Computed values

Crystal & Space group & Method & Density of states N(E) averaged over approximately E$_{F}$ ± 0.2 eV [states/eV per atom] & Average band velocity magnitude at E$_{F}$ [10⁵ m/s] & Spin polarization around the Fermi energy [%] & Highest spin magnetic moment among all atomic sites [μB] \\
\hline
RhPdNiAl intermetallic & F-43m, #216 & LDA & 1.290 & 1.474 & -48.42 & 0.434 \\